Computed values

Task: estimate the HSE06 hybrid DFT result for the Au interstitial (Au_i) in cubic GaAs (defect charge of +1).
Answer: interatomic separation r(Au-As) for the 3 As atoms closest to Au 2.54 angstrom and interatomic separation r(Au-Ga) for the 3 Ga atoms closest to Au 2.54 angstrom